| Crystal | Space group | System | Functional | Remark | Result |
|---|---|---|---|---|---|
| ZrSi2 | Cmcm, orthorhombic | tungsten impurity atoms dissolved, rich limits set by the pure elements or spontaneous vacancies, ignoring other compounds | RPBE on r2SCAN geometries | the same calculation in r2SCAN missed its lab check; this route is in doubt | equilibrium Ea for Zr-vacancy-assisted diffusion from the ground-state site, Zr-rich 8.19 eV; Si-rich equilibrium activation enthalpy of diffusion via V_Zr, with its most stable site as the zero of energy 5.50 eV |
| a-GaZnO (Ga:Zn = 2:1) | - | Zn atom (bonded to 5 O; to 4 O without the defect; 3.20 Å from the defect) at interstitial H (charge -1; as H on metal; nearest metals Ga at 1.6 Å, Ga at 2.7 Å, Zn at 2.8 Å, Zn at 3.0 Å and Ga at 3.0 Å) | HSE06 on r2SCAN geometries | such values missed their lab check; a learned potential made the glass; usually not the lowest form at this charge; includes a lasting rearrangement of the glass; the sign means little, as η is near 1 | zinc-67 quadrupolar coupling C_Q 9.6 MHz |